Computed values

We ran r²SCAN with HSE06 band edges on a tin vacancy in Ba₆SnNb₄O₁₈ [R3̄m] (at the allowed chemical potentials that minimize its formation energy) and found that its formation energy at the VBM for charge state +2 is 3.08 eV, its formation energy at the VBM for charge state +1 is 3.82 eV, its formation energy at the VBM for charge state 0 is 5.20 eV, its formation energy at the VBM for charge state -1 is 6.55 eV and its formation energy at the VBM for charge state -4 is 10.05 eV.
We ran r2SCAN on the (100) surface plane of strontium dialuminate [C2/c] (outermost layer a half layer of SrO, subsurface AlO₂) and found that its surface energy γ is 1.3 J m⁻².
We ran r2SCAN on the (100) surface plane of LaMn₂Si₂B [P4/mmm] (outermost layer a half layer of MnSi₂, subsurface LaMnB) and found that its surface energy γ is 1.6 J m⁻².
When a defect pair of a calcium atom occupying a zirconium lattice site and a magnesium atom occupying a zirconium lattice site in monoclinic zirconium(IV) oxide is calculated with HSE06, the complex binding energy ((Ca_Zr–Mg_Zr)⁴⁻ formed from Ca_Zr²⁻ + Mg_Zr²⁻, energy cost of separating the pair) is -0.57 eV.